ordered Hf$_{0.5}$Zr$_{0.5}$C (R$\bar{3}$m), neutral Zr$_\text{Hf}$, 28-atom cell, from the pure elements by MACE-MPA-0 (machine-learned potential) → E$_f$ 0.31 eV
PtZrSi(010) surface (Pnma), 5.9 Å film by GGA-PBE → ⟨d$_{NN}$⟩ 2.551 angstrom, film thickness (nucleus to nucleus) 4.226 angstrom, shortest interatomic distance 2.370 angstrom
NiPdGe$_2$(100) surface (Pmn2$_1$), 8.8 Å film by r²SCAN → vacuum work function 4.67 eV
Heusler SnAg$_2$Li (Fm$\bar{3}$m) by PBE+D2 (remark: doubtful: it includes the strain energy of another functional's geometry) → formation energy -0.47 eV atom⁻¹
TiN(001) surface, 14.9 Å film by GGA-PBEsol → vacuum work function 3.01 eV; vs observed: TiN (Fm-3m): work function = 3.74 eV
Na$_2$KBN$_2$ (I4/mmm), Zn$_\text{Na}$, 1 in 10 by r²SCAN → ΔE$_{sub}$ 2.07 eV
rock-salt PbTe (Fm-3m), (001) surface, 16.4 Å film by HSE06 → calculated E$_g$ (direct) 1.288 eV; vs observed: bulk PbTe (rocksalt, Fm-3m): smallest direct gap = 0.32 eV (300 K)
ZrSiC2 (P3m1) by HSE06@PBE → calculated largest energy gap near the Fermi level 1.533 eV, calculated ε(lowest unoccupied) − ε(highest occupied) 1.533 eV
Ta2Co (I4/mcm), (101) surface, 9.7 Å film by GGA-PBE → vacuum work function 4.27 eV
Ti$_2$N$_2$ClBr (Pmm2) by LDA (remark: doubtful: it includes the strain energy of another functional's geometry) → formation energy -2.02 eV atom⁻¹
delta-GaSe (P63mc), sheet, 1 layer by r²SCAN+D3(BJ) (remark: doubtful: it includes the strain energy of another functional's geometry) → formation energy -0.63 eV atom⁻¹
ordered PbS$_{0.5}$Se$_{0.5}$(110) surface (P4/mmm), 12.0 Å film by HSE06@PBE → VBM depth below vacuum 4.63 eV
GaAl$_5$P$_6$ (P31m) by WC (remark: doubtful: it includes the strain energy of another functional's geometry) → GaP–AlP mixing energy (P63mc endmembers as reference) 1.349 meV per atom
Sn$_4$Pb$_4$S$_4$TeSe$_3$ (R3m) by GGA-PBEsol → crystal density 7.062 g/cm³, ⟨d$_{NN}$⟩ 2.914 angstrom, unit cell dimension a 8.423 angstrom, lattice parameter c 20.62 angstrom, average nearest-neighbor distance around Se (CN = 6) 3.021 angstrom, average nearest-neighbor distance around Te (CN = 6) 3.083 angstrom
Nb$_2$VTa$_3$N$_6$ (P31m) by PET-OMat-S (machine-learned potential) → modulus of rigidity (Hill average) 166.8 GPa, E$_{VRH}$ 421.4 GPa, highest zone-center phonon frequency of the computed cell 675.1 1/cm, Ta$_2$NbN$_3$–V$_2$NbN$_3$ mixing energy (P$\bar{6}$2m endmembers as reference) -13.18 meV per atom, ν$_H$ 0.264, longitudinal wave speed c$_L$ in a polycrystal 7.021 km s⁻¹
MgHgSeTe (R3m), (11-20) surface, 6.7 Å film by GGA-PBE → electron affinity 3.83 eV
AlN, P$_\text{N}$, 1 in 18 by GGA-PBEsol (remark: doubtful: it includes the strain energy of another functional's geometry) → ΔE$_{sub}$ 4.16 eV
ordered Sc$_{0.5}$Al$_{0.5}$N (P$\bar{3}$m1), Sn$_\text{Sc}$ (site 1 of 2), 1 in 12 by r²SCAN → calculated largest energy gap near the Fermi level 0.839 eV, calculated ε(lowest unoccupied) − ε(highest occupied) 0.000 eV
Al$_2$NP(11$\bar{2}$0) surface (P3m1), 8.7 Å film by PBEsol+D3 (remark: doubtful: it includes the strain energy of another functional's geometry) → surface energy per unit area 0.68 J m-2
2H-NbS$_2$, neutral N$_\text{i}$, 24-atom cell, Nb-rich by rev-vdW-DF2 → E$_f$ 1.14 eV
tetragonal PtS(101) surface, 12.2 Å film by GGA-PBE → surface energy per unit area 0.75 J m-2
Sn2SiGeO8 (P1) by GGA-PBE → calculated bandgap energy 2.59 eV
Bi-I(10$\bar{1}$1) surface, 11.1 Å film by GGA-PBEsol → ⟨d$_{NN}$⟩ 3.084 angstrom, film thickness (nucleus to nucleus) 9.219 angstrom, shortest interatomic distance 3.080 angstrom
ordered MoTe$_{1.5}$Se$_{0.5}$, atomically thin sheet by revPBE (remark: doubtful: it includes the strain energy of another functional's geometry) → enthalpy of mixing from the two-dimensional end members MoTe$_2$ and MoSe$_2$ of the same structure type -21.37 meV per atom
Sn3Ge3N8 (P-6) by GGA-PBE → calculated bandgap energy 0.80 eV
SnBiSbTe4, In substituting for Sn in a sheet, 1 in 4 by GGA-PBE → ΔE$_{sub}$ 0.26 eV
Ag(110) surface, 8.6 Å film by GGA-PBEsol → D(E$_F$) 0.347 states/eV per atom
eta-Sn$_4$Au(001) surface (Ccce), 6.7 Å film by rev-vdW-DF2 → vacuum work function 4.19 eV
CoRu(11$\bar{2}$0) surface (R$\bar{3}$m), 7.7 Å film by GGA-PBEsol (remark: not the ground state) → calculated bandgap energy 0.00 eV
Ca2Au2Pb (P4/mbm), (100) surface, 11.9 Å film by GGA-PBEsol → vacuum work function 2.99 eV
Fe$_2$Cr$_3$ (C2/m) by GGA-PBE → magnetization M 0.77 μB per atom
PtNiF$_6$ (R$\bar{3}$), neutral H$_\text{i}$, 32-atom cell, from the pure elements by GGA-PBEsol → E$_f$ 0.18 eV